r²SCAN gives BaCoO3 (Cmcm) a calculated band-gap energy of 0.49 eV.